DFT results

crystal; system; theory; remark; nuclear quadrupole coupling constant C_Q of ⁶⁷Zn [MHz]
amorphous InGaZnO4 (a-InGaZnO4); "Zn atom (bonded to 5 O; 3.88 Å from the defect) at an O vacancy holding two H (charge +2; as one H on metal and a hydroxyl; the missing O was bonded to 2 In and 1 Ga; nearest metals Ga at 1.8 Å, In at 2.1 Å, In at 3.0 Å, Ga at 3.7 Å and Ga at 3.7 Å)"; HSE06 on r²SCAN geometries; "such values missed their lab check; a learned potential made the glass"; 15.4